Calculated properties

[rigid-ion Morse (force field)] ordered Sn₀.₅Si₀.₅O₂ (F4̄3m, no. 216) (remark: without LO-TO splitting): top zone-centre optical mode = 1030 cm-1